Calculated properties

We ran PET-OMat-S (machine-learned potential) on TaNbCrC3 [Imm2] and found that its lowest optical phonon at the zone centre (negative if imaginary) is 97.26 cm⁻¹.
We ran DFT (PBEsol) on BeZn3S3Se [P3m1] and found that its lowest optical phonon at the zone centre (negative if imaginary) is 52.28 cm⁻¹.
When NbTi3Si2Ge2 [Pmmm] is calculated with MACE-MPA-0 (machine-learned potential), the lowest optical phonon at the zone centre (negative if imaginary) is 35.59 cm⁻¹.
We ran DFT (PBE) on ordered Cd0.5Zn0.5S [P3m1] (+4.5% isotropic strain within the (0001) plane) and found that its lowest optical phonon at the zone centre (negative if imaginary) is 39.60 cm⁻¹.
When Li2PbSb2O7 [I4/mmm] is calculated with DFT (PBE), the lowest optical phonon at the zone centre (negative if imaginary) is 47.82 cm⁻¹.
When Hg2SSe [P-4m2] (-0.5% biaxial strain in the (001) plane) is calculated with Stillinger-Weber (force field), the lowest optical phonon at the zone centre (negative if imaginary) is 69.78 cm⁻¹.
When YGaN2 [Pmc21] is calculated with PET-OMAD-S+D3(BJ) (machine-learned potential), the lowest optical phonon at the zone centre (negative if imaginary) is 78.60 cm⁻¹.
When β-molybdenum digermanide is calculated with DFT (PBE), the lowest optical phonon at the zone centre (negative if imaginary) is 182.9 cm⁻¹.
When ordered Sc0.5Al0.5N [C2/m] (+3% isotropic strain within the (001) plane) is calculated with DFT (PBEsol), the lowest optical phonon at the zone centre (negative if imaginary) is 94.27 cm⁻¹, the mean electronic relative permittivity is 8.211 and the long-wavelength refractive index (mean over directions) is 2.866.
We ran DFT (PBE) on magnesium tin nitride [P3m1] (-1% isotropic strain within the (0001) plane) and found that its lowest optical phonon at the zone centre (negative if imaginary) is 123.8 cm⁻¹.
When Na2CO3 [C2/m] (+1.5% biaxial strain in the (001) plane, other dimensions held) is calculated with DFT (r2SCAN), the lowest optical phonon at the zone centre (negative if imaginary) is -57.10 cm⁻¹, the mean electronic relative permittivity is 2.256 and the long-wavelength refractive index (mean over directions) is 1.502. In experiments on unstrained Na2CO3 (C2/m), the refractive index is 1.535 (powder).
We ran MACE-MPA-0 (machine-learned potential) on HgGaS2Cl [P2/m] and found that its lowest optical phonon at the zone centre (negative if imaginary) is -65.89 cm⁻¹.
We ran DFT (PBE) on BaNCSCl [P21/m] (+1.5% strain applied along the [010] axis) and found that its lowest optical phonon at the zone centre (negative if imaginary) is 56.03 cm⁻¹, its mean electronic relative permittivity is 3.312 and its long-wavelength refractive index (mean over directions) is 1.820.
We ran GFN1-xTB (tight binding) on a two-dimensional (2D) nanosheet of WSSe (ε_biax = +1.2% in plane) and found that its lowest optical phonon at the zone centre (negative if imaginary) is 209.9 cm⁻¹.
We ran TPSS on wurtzite cadmium telluride and found that its lowest optical phonon at the zone centre (negative if imaginary) is 29.06 cm⁻¹.
When WTeO6 [P4/mbm] is calculated with PET-MAD-S 1.6 (machine-learned potential), the lowest optical phonon at the zone centre (negative if imaginary) is -197.2 cm⁻¹.
When In2NP [Pmc21] (-1% strain applied along the [100] axis) is calculated with DFT (PBEsol), the lowest optical phonon at the zone centre (negative if imaginary) is 58.42 cm⁻¹.
When ordered SnS0.5Se0.5 [R-3m] is calculated with DFT (PBE), the lowest optical phonon at the zone centre (negative if imaginary) is -46.53 cm⁻¹.
We ran vdW-DF-C09 on ordered HgSe0.5Te0.5 [P3m1] and found that its lowest optical phonon at the zone centre (negative if imaginary) is 24.65 cm⁻¹.
When PtPdSi4 [R-3m] is calculated with PET-OMat-S (machine-learned potential), the lowest optical phonon at the zone centre (negative if imaginary) is 44.04 cm⁻¹.
We ran DFT (PBE) on hafnium mononitride [P63/mmc] (+1.6% strain along [0001], no Poisson relaxation) and found that its lowest optical phonon at the zone centre (negative if imaginary) is 128.8 cm⁻¹.
We ran DFT (PBEsol) on lithium metatitanate [Immm] (applied [001]–[100] shear of +1.12%) and found that its lowest optical phonon at the zone centre (negative if imaginary) is -177.8 cm⁻¹, its mean electronic relative permittivity is 5.450 and its long-wavelength refractive index (mean over directions) is 2.335.
When CuGa5S8 [P-42m] is calculated with PET-OMat-S+D3(BJ) (machine-learned potential), the lowest optical phonon at the zone centre (negative if imaginary) is 73.78 cm⁻¹.
We ran PET-OMat-S (machine-learned potential) on WPt [P4/mmm] and found that its lowest optical phonon at the zone centre (negative if imaginary) is 100.5 cm⁻¹.